* BaCa2MgTe4 (Cmcm): r2SCAN+rVV10 shifted to the HSE06 gap refractive index at 589 nm (along a) 2.61, refractive index at 589 nm (along b) 2.62, refractive index at 589 nm (along c) 2.60
* Tl2CdF4 (I4/mmm): r2SCAN shifted to the HSE06 gap refractive index at 589 nm (across c) 1.84, refractive index at 589 nm (along c) 1.87
* AgPtPuO6 (#163): r2SCAN shifted to the HSE06 gap refractive index at 589 nm (across c) 2.78, refractive index at 589 nm (along c) 2.68
* BaAgMgCl6 (#5): r2SCAN+rVV10 shifted to the HSE06 gap refractive index at 589 nm (at 36° from a) 1.62, refractive index at 589 nm (at 41° from c) 1.95, refractive index at 589 nm (along b) 2.17
* Tl3Ce2ScS6 (C2/m): r2SCAN+rVV10 shifted to the HSE06 gap refractive index at 589 nm (along a) 2.55, refractive index at 589 nm (along b) 2.56, refractive index at 589 nm (perpendicular to the ab plane) 2.60
* Ba3CrO6 (#36): r2SCAN shifted to the HSE06 gap refractive index at 589 nm (along a) 2.63, refractive index at 589 nm (along b) 2.36, refractive index at 589 nm (along c) 2.81
* Li3BaP2 (C2/m): r2SCAN shifted to the HSE06 gap refractive index at 589 nm (perpendicular to the bc plane) 3.05, refractive index at 589 nm (along b) 3.10, refractive index at 589 nm (along c) 3.15
* SnV2(PO4)3 (C2): r2SCAN+U shifted to the HSE06 gap refractive index at 589 nm (at 5° from a) 2.06, refractive index at 589 nm (nearly perpendicular to the ab plane) 2.18, refractive index at 589 nm (along b) 2.27
* CsPbI2Br (#140): r2SCAN+rVV10 shifted to the HSE06 gap refractive index at 589 nm (across c) 2.58, refractive index at 589 nm (along c) 2.35
* Cu2FeAsO6 (#1): r2SCAN+U shifted to the HSE06 gap refractive index at 589 nm (at 12° from b) 2.41, refractive index at 589 nm (at 55° from c) 2.46, refractive index at 589 nm (at 34° from a) 2.71
* BaPbI4 (#12): r2SCAN+rVV10 shifted to the HSE06 gap refractive index at 589 nm (nearly perpendicular to the bc plane) 2.21, refractive index at 589 nm (at 6° from c) 2.26, refractive index at 589 nm (along b) 2.30
* RbIn2PuBr6 (P1): r2SCAN+rVV10 shifted to the HSE06 gap refractive index at 589 nm (at 24° from a) 1.91, refractive index at 589 nm (at 50° from b) 1.94, refractive index at 589 nm (at 48° from c) 1.94
* Tb3OsO7 (Cmcm): r2SCAN shifted to the HSE06 gap refractive index at 589 nm (along a) 2.24, refractive index at 589 nm (along b) 2.29, refractive index at 589 nm (along c) 2.48
* Li5BSe4 (#59): r2SCAN shifted to the HSE06 gap refractive index at 589 nm (along a) 2.18, refractive index at 589 nm (along b) 2.26, refractive index at 589 nm (along c) 2.17
* Ba2Mg2Bi3 (#12): r2SCAN+rVV10 shifted to the HSE06 gap refractive index at 589 nm (at 52° from c) 3.81, refractive index at 589 nm (along b) 3.92, refractive index at 589 nm (at 16° from a) 4.24
* KNdSiS4 (#4): r2SCAN+rVV10 shifted to the HSE06 gap refractive index at 589 nm (nearly perpendicular to the ab plane) 2.21, refractive index at 589 nm (along b) 2.24, refractive index at 589 nm (at 7° from a) 2.30
* NaErSe2 (#166): r2SCAN shifted to the HSE06 gap refractive index at 589 nm (across c) 2.52, refractive index at 589 nm (along c) 2.35
* C13H10F2N2O3 (P-1): r2SCAN+rVV10 shifted to the HSE06 gap refractive index at 589 nm (at 13° from a) 1.50, refractive index at 589 nm (at 8° from c) 1.89, refractive index at 589 nm (nearly perpendicular to the ac plane) 1.92
* La2FeAlO6 (R-3): r2SCAN+U shifted to the HSE06 gap refractive index at 589 nm (across c) 2.18, refractive index at 589 nm (along c) 2.14
* Y5ScN6 (#12): r2SCAN shifted to the HSE06 gap refractive index at 589 nm (at 54° from a) 3.09, refractive index at 589 nm (along b) 3.12, refractive index at 589 nm (at 34° from c) 3.15
* EuGdAl3O7 (P21): r2SCAN shifted to the HSE06 gap refractive index at 589 nm (along a) 1.93, refractive index at 589 nm (along b) 2.05, refractive index at 589 nm (along c) 2.18
* SrMgBiH (#129): r2SCAN shifted to the HSE06 gap + spin-orbit coupling refractive index at 589 nm (across c) 3.95, refractive index at 589 nm (along c) 3.85
* Cu4Mo5O17 (P-1): r2SCAN shifted to the HSE06 gap refractive index at 589 nm (at 35° from a) 3.76, refractive index at 589 nm (at 56° from c) 3.89, refractive index at 589 nm (at 20° from b) 4.34
* calcium dioxide (#71): r2SCAN shifted to the HSE06 gap refractive index at 589 nm (along a) 1.64, refractive index at 589 nm (along b) 1.86, refractive index at 589 nm (along c) 1.67; vs expt.: CaO2 (tetragonal, I4/mmm): refractive index = 1.895 (at 589 nm)
* C12H17N3O2 (#2): r2SCAN+rVV10 shifted to the HSE06 gap refractive index at 589 nm (at 62° from a) 1.50, refractive index at 589 nm (at 30° from c) 1.78, refractive index at 589 nm (at 18° from b) 2.12
* NaCu2ThCl8 (P-1): r2SCAN+rVV10 shifted to the HSE06 gap refractive index at 589 nm (at 51° from c) 1.65, refractive index at 589 nm (at 48° from a) 1.81, refractive index at 589 nm (at 41° from b) 1.88
* RaMnO2Br (#63): r2SCAN+U shifted to the HSE06 gap refractive index at 589 nm (along a) 1.88, refractive index at 589 nm (along b) 1.76, refractive index at 589 nm (along c) 1.94
* V3O4F2 (Pmn21): r2SCAN+U shifted to the HSE06 gap refractive index at 589 nm (along a) 3.12, refractive index at 589 nm (along b) 3.15, refractive index at 589 nm (along c) 2.31
* Na7O2(PO4) (#72): r2SCAN shifted to the HSE06 gap refractive index at 589 nm (along a) 1.58, refractive index at 589 nm (along b) 1.59, refractive index at 589 nm (along c) 1.65
* CaAu2GeSe2S2 (C2): r2SCAN+rVV10 shifted to the HSE06 gap refractive index at 589 nm (along b) 2.76, refractive index at 589 nm (nearly perpendicular to the bc plane) 2.85, refractive index at 589 nm (at 8° from c) 2.94
* C2H5N4Cl (#4): r2SCAN+rVV10 shifted to the HSE06 gap refractive index at 589 nm (at 38° from c) 1.57, refractive index at 589 nm (along b) 1.75, refractive index at 589 nm (at 39° from a) 1.78
* LiAg2SbSe4 (#82): r2SCAN+rVV10 shifted to the HSE06 gap refractive index at 589 nm (across c) 3.14, refractive index at 589 nm (along c) 3.09